orthorhombic Sr6Zn5Al (Cmmm, no. 65) by DFT (PBEsol) → volume 28.3 Å³ per atom
CaCo4Sn6 (I-42m), (001) surface, 13.9 Å film by DFT (r2SCAN) → surface energy 1.02 J/m²
ZrFeCoGa (F-43m) by DFT-LDA → density of states within about 0.4 eV of the Fermi level 0.576 states/eV per atom
monoclinic Hf2ZrTiS8 (Pm, no. 6), atomically thin sheet, 2 ML by rev-vdW-DF2 → electron affinity 5.79 eV
WMoSiGe3 (Cm), neutral W vacancy, 36-atom cell by DFT (r2SCAN) → density of states within about 0.4 eV of the Fermi level 0.169 states/eV per atom
orthorhombic Zr10Ti2PdIn3 (Pmm2, no. 25), short dopant–dopant distance by DFT (r2SCAN) → shortest distance between the two Ti atoms 2.933 Å
Na2CdSnBr6 (R3), In substituting for Sn, 1 in 4 by hybrid DFT (HSE06) → calculated widest gap near the Fermi level 1.049 eV, calculated gap between filled and empty levels 0.831 eV, net spin moment of the cell 1 μB, largest spin moment on one atom 0.365 μB
triclinic In2GaAl3Sb6 (P1, no. 1), neutral In vacancy, 36 atoms per supercell, pure elements as reference by hybrid DFT (HSE06) (remark: doubtful: it includes the strain energy of another functional's geometry) → formation energy 3.45 eV
cubic TiNbWAl (F-43m, no. 216), (110)-oriented surface, 4.5 Å thick layer by DFT (PBEsol) → density of states within about 0.2 eV of the Fermi level 1.134 states/eV per atom
tetragonal WGe2 (I4/mmm, no. 139), (101)-oriented surface, 12.3 Å thick layer by DFT-LDA (remark: doubtful: it includes the strain energy of another functional's geometry) → surface energy 1.82 J/m²
rhombohedral Co2AgAl4 (R3m, no. 160), (11-20)-oriented surface, 7.0 Å thick layer by EAM (force field) → surface energy 1.25 J/m²
orthorhombic Pb3CdS4 (Imm2, no. 44) by hybrid DFT (HSE06) → calculated widest gap near the Fermi level 1.483 eV, calculated gap between filled and empty levels 1.483 eV
orthorhombic V4NiGa (Cmmm, no. 65), (100)-oriented surface, 9.8 Å thick layer by hybrid DFT (HSE06) → calculated band gap 0.00 eV
monoclinic In2Al3P2As3 (Cm, no. 8), neutral Al vacancy (next to 2 As and 2 P), 30 atoms per supercell, pure elements as reference by r²SCAN+D3(BJ) (remark: doubtful: it includes the strain energy of another functional's geometry) → formation energy 4.95 eV
tetragonal MnAuZn2 (I-4m2, no. 119), (100)-oriented surface, 8.0 Å thick layer by hybrid DFT (HSE06) → magnetic moment 1.12 μB per atom
Li2SrAsH (Cmcm) by DFT-LDA → hole mass (harmonic mean over directions) 0.375 m_e
tetragonal Ti2CrZn (P4/mmm, no. 123), (110)-oriented surface, 4.3 Å thick layer by vdW-DF2 (remark: doubtful: it includes the strain energy of another functional's geometry) → surface energy 1.83 J/m²
Mg4SnSeS2Te2 (Pm) by DFT (r2SCAN) → onset of strong absorption (10 per μm) 2.232 eV, reflectance at 589 nm 33.72 %, refractive index at 589 nm 3.757, extinction coefficient at 589 nm 0.206, refractive index at 193 nm 2.046, extinction coefficient at 193 nm 2.166
Al2Nb2C3 (C2/m) by hybrid DFT (HSE06) → density of states within about 0.4 eV of the Fermi level 0.285 states/eV per atom
orthorhombic Sc3Ni4Ge4 (Immm, no. 71) by DFT-LDA → density of states within about 0.4 eV of the Fermi level 0.574 states/eV per atom
monoclinic ordered GaSb0.5As0.5 (Cm, no. 8) by PET-OMat-S (machine-learned potential) → energy of mixing from GaAs and GaSb in the P63mc structure 26.41 meV/atom
trigonal Fe2Ni7 (P-31m, no. 162), Co dopant on a Ni site (next to 6 Fe and 6 Ni), 1 in every 21 substituted by hybrid DFT (HSE06) (remark: doubtful: the cells may be in different spin or electronic states, so their differences needn't come from the stated change) → density of states within about 0.4 eV of the Fermi level 0.323 states/eV per atom, spin polarisation near the Fermi level -37.91 %, net spin moment of the cell 38.36 μB, largest spin moment on one atom 3.381 μB
hexagonal HfCu2 (P6/mmm, no. 191), (11-20)-oriented surface, 8.4 Å thick layer by DFT (r2SCAN) → surface energy 2.15 J/m²
tetragonal Ti4VIr3 (I4/mmm, no. 139), (100)-oriented surface, 6.5 Å thick layer by hybrid DFT (HSE06) → magnetic moment 0.47 μB per atom
trigonal BaCaAg2As2 (P-3m1, no. 164), Zn dopant on an Ag site, 25% Zn doping by WC → calculated gap between filled and empty levels 0.000 eV
orthorhombic Fe5Ga (Cmmm, no. 65), (100)-oriented surface, 3.9 Å thick layer by HSE12 → density of states within about 0.2 eV of the Fermi level 0.229 states/eV per atom, spin polarisation near the Fermi level -8.55 %, largest spin moment on one atom 3.313 μB
CaTiPbO5 (P-1) by DFT (r2SCAN) → formation energy -2.45 eV per atom
MgIn2SnO6 (R3), neutral Mg-on-Sn antisite, 40-atom cell by SCAN → calculated widest gap near the Fermi level 2.339 eV, calculated gap between filled and empty levels 0.000 eV
monoclinic Au2MgSiS3Se (Cm, no. 8) by hybrid DFT (HSE06) → volume 22.5 Å³ per atom
cubic CaPd7 (Fm-3m, no. 225), Au dopant on a Pd site (next to 12 Pd), 1 in every 28 substituted by DFT (r2SCAN) → density of states within about 0.4 eV of the Fermi level 1.080 states/eV per atom
wurtzite-derived BeSiN2, Sb dopant on a Be site, 1 in every 8 substituted by r²SCAN+D3(BJ) → net spin moment of the cell 1 μB
monoclinic Cu2Ge3O8 (C2/m, no. 12), (100)-oriented surface, 14.4 Å thick layer by hybrid DFT (HSE06) (remark: not the ground state) → largest spin moment on one atom 0.786 μB